First-principles data

With DFT-LDA, we obtain for the (11-20) face of Hg2SSe (P3m1, #156) (slab thickness = 6.4 Å) an electron affinity (EA) of 4.7 eV. Calculations on the (110) face of zincblende HgSe (F-43m, #216) (slab thickness = 11.1 Å) with GGA-PBEsol yield an electron affinity (EA) of 5.1 eV. Calculations on the (100) face of In4AlP4Sb (I-4, #82) (slab thickness = 18.7 Å) with PBE0@PBE yield an electron affinity (EA) of 3.0 eV. Calculations on the (11-20) face of HgZnS2 (P3m1, #156) (slab thickness = 5.9 Å) with GGA-PBEsol yield an electron affinity (EA) of 4.2 eV. With HSE06@PBE, we obtain for a slab cut parallel to the (010) plane of CdHgZnTe3 (approximately 9 Å in thickness, {100}-oriented in the parent tetragonal frame, sulfur in place of the outermost tellurium) an electron affinity (EA) of 4.7 eV. With HSE06@PBE, we obtain for a neutral Sn-on-Se antisite in a sheet of Sn2SeS3 (36-atom cell) (remark: doubtful) an electron affinity (EA) of 4.8 eV. Calculations on the (10-10) face of Tl2As2TiS6 (P-3, #147) (slab thickness = 17.2 Å) with PW91 yield an electron affinity (EA) of 4.3 eV. With GGA-PBE, we obtain for a slab cut parallel to the (110) plane of AlAs (ca. 12 Å thick) an electron affinity (EA) of 4.3 eV. Calculations on the (010) face of GeSc2Se2Te2 (Imm2, #44) (slab thickness = 8.6 Å) with optB88-vdW yield an electron affinity (EA) of 4.1 eV. With PBE+D3, we obtain for the (11-20) face of Zn2AsBr (R3m, #160) (slab thickness = 4.1 Å) an electron affinity (EA) of 3.2 eV. Calculations on the (11-20) face of BiSb (R3m, #160) (slab thickness = 9.0 Å) with HSE06@PBE yield an electron affinity (EA) of 4.2 eV. Calculations on the (11-20) surface of Al2CO (P-6m2) (6.9 Å film) with HSEsol yield an electron affinity (EA) of 2.6 eV. With r2SCAN meta-GGA, we obtain for a 2D sheet of PtS2 (P-3m1, #164) (1L nanosheet) an electron affinity (EA) of 4.6 eV. With GGA-PBE, we obtain for a slab cut parallel to the (100) plane of HfO2 (approximately 8 Å thick, with Se on the outermost O sites) an electron affinity (EA) of 4.8 eV. Calculations on the (110) surface of chalcopyrite CuInSe2 (I-42d) (6.1 Å film) with r2SCAN meta-GGA yield an electron affinity (EA) of 4.4 eV. Experiment gives CuInSe2 (I-42d) an electron affinity of 4.58 eV. Calculations on a neutral vacant sulfur site (VS) (3-fold site) in a sheet of Sb4S3Te3 (20-atom supercell) with HSE06@PBE yield an electron affinity (EA) of 4.3 eV. Calculations on the (11-20) face of MgCdZn2S4 (R3m, #160) (slab thickness = 5.9 Å) with vdW-DF-cx yield an electron affinity (EA) of 3.2 eV. With r2SCAN meta-GGA, we obtain for the (100) face of SiWO4 (Cmmm, #65) (slab thickness = 6.4 Å) an electron affinity (EA) of 4.7 eV. Calculations on a 2D sheet of t-BaSnF4 (1L nanosheet) with rev-vdW-DF2 yield an electron affinity (EA) of 1.7 eV. Calculations on the (100) face of ThOSe (P4/nmm, #129) (slab thickness = 8.0 Å) with r2SCAN+rVV10 yield an electron affinity (EA) of 2.7 eV. Calculations on the (001) face of Mg5Zn2O7 (C2/m, #12) (slab thickness = 13.2 Å) with GGA-PBE yield an electron affinity (EA) of 2.5 eV. Calculations on the (010) face of Hg2Zn3S4Se (Imm2, #44) (slab thickness = 5.9 Å) with r2SCAN+D4 yield an electron affinity (EA) of 4.1 eV. Calculations on a 2D sheet of AuI (P4_2/ncm, #138) (2-layer) with PBE+D3(BJ) yield an electron affinity (EA) of 3.3 eV. With vdW-DF-C09, we obtain for a sheet of Ga3Se2S (Cm) (1 layer) (remark: doubtful) an electron affinity (EA) of 3.8 eV.